DFT results

Compound	Space group	System	Method	Energy difference ΔE with respect to the unstrained lattice [meV/atom]	Uniaxial stress (+ tensile, − compressive) [GPa]
In3GaTe2Se2	F222, No. 22	[001] axis strained uniaxially by +1%	PBEsol	0.230	0.420